{"compound": "Cs3B12H12Cl", "space_group": "R-3m", "method": "r2SCAN meta-GGA", "Bader partial charge averaged over Cs sites [e]": 0.88, "Bader partial charge averaged over B sites [e]": 0.50, "Bader partial charge averaged over H sites [e]": -0.65, "Bader partial charge averaged over Cl sites [e]": -0.86}
{"compound": "RuNdBa2O6", "space_group": "Fm-3m", "method": "r2SCAN meta-GGA", "formation enthalpy [eV/atom]": -2.65}
{"compound": "Ni9Si4B2", "space_group": "I-42m", "method": "r2SCAN meta-GGA", "formation enthalpy [eV/atom]": -0.46}
{"compound": "NbTi2C3", "space_group": "Pnma", "method": "r2SCAN meta-GGA", "remark": "metallic, and in good metals electrons carry most of the heat", "B/G ratio": 1.34, "vl [km s⁻¹]": 9.76, "shear sound velocity [km s⁻¹]": 5.97, "vm [km s⁻¹]": 6.59, "Debye characteristic temperature [K]": 895, "minimum phonon thermal conductivity [W/(m·K)]": 2.5}
{"compound": "GaIn8Mg6", "space_group": "R-3", "method": "r2SCAN meta-GGA", "bulk modulus B0 [GPa]": 42}
{"compound": "AuPtMg2", "space_group": "P4/mmm", "method": "r2SCAN meta-GGA", "bulk modulus B0 [GPa]": 112}
{"compound": "TcNiBr6", "space_group": "P-31m", "method": "r²SCAN+U+rVV10", "electron occupation of the 3d subshell per nickel atom": 8.4, "barycentre of the filled part of the Ni 3d band referenced to the valence band edge Ev [eV]": -3.49, "electron occupation of the 4d subshell per technetium atom": 5.3, "barycentre of the filled part of the Tc 4d band referenced to the valence band edge Ev [eV]": -2.80, "electron occupation of the 4p subshell per bromine atom": 5.3, "barycentre of the filled part of the Br 4p band referenced to the valence band edge Ev [eV]": -2.01}
{"compound": "K2Sb2Se3S", "space_group": "P1", "method": "r²SCAN+rVV10", "atomic volume [Å³ per atom]": 31.4}
{"compound": "Al2Ir2Fe2ZrHf", "space_group": "P-4m2", "method": "r2SCAN meta-GGA", "calculated direct band gap [eV]": 0.54, "calculated electronic band gap Eg with SOC included [eV]": 0.49}
{"compound": "ordered Ta0.5Nb0.5", "space_group": "Cmmm", "method": "r2SCAN meta-GGA", "magnitude of the Nb quadrupole coupling constant [MHz]": 9.00, "highest pure quadrupole resonance frequency of niobium [MHz]": 1.48}
{"compound": "GaPt6Ni", "space_group": "P4/mmm", "method": "r2SCAN meta-GGA", "largest local spin moment inside an integration sphere [μ_B]": 1.23}
{"compound": "SnNi4Sr2Si", "space_group": "P-3m1", "method": "r2SCAN meta-GGA", "bulk modulus B0 [GPa]": 76}
{"compound": "Ca2MgAg3Al4", "space_group": "P-4m2", "method": "r2SCAN meta-GGA", "DOS at the Fermi level [per eV per atom]": 0.48}
{"compound": "C14 Laves phase Fe2Nb", "space_group": "P6_3/mmc", "method": "r2SCAN meta-GGA", "remark": "metallic, and in good metals electrons carry most of the heat", "B/G ratio": 1.86, "vl [km s⁻¹]": 6.01, "shear sound velocity [km s⁻¹]": 3.36, "vm [km s⁻¹]": 3.74, "Debye characteristic temperature [K]": 465, "minimum phonon thermal conductivity [W/(m·K)]": 1.2}
{"compound": "FeTiO4", "space_group": "I-4m2", "method": "r²SCAN+U", "atomic volume [Å³ per atom]": 11.2}
{"compound": "ZnPd4Ba2Sb3", "space_group": "P-4m2", "method": "r2SCAN meta-GGA", "imaginary part of the interband dielectric function at 0.5 eV": 53, "imaginary part of the interband dielectric function at 0.75 eV": 24, "imaginary part of the interband dielectric function at 1 eV": 22, "imaginary part of the interband dielectric function at 1.25 eV": 20, "imaginary part of the interband dielectric function at 1.5 eV": 18, "imaginary part of the interband dielectric function at 2 eV": 9.3}